Computed values

According to DFT-HSE06, Ni on the Al site in wurtzite AlN (space group P63mc, #186) (charge -1, 2 unpaired electrons) (remark: from a small supercell, whose images affect the defect strongly; the force constants are rough) has a stretching force constant between Ni and N (the 2 nearest N) of 6.7 eV/Å², a stretching force constant between Ni and N (the 3rd nearest N) of 4.8 eV/Å² and a stretching force constant between Ni and N (the 4th nearest N) of 5.6 eV/Å².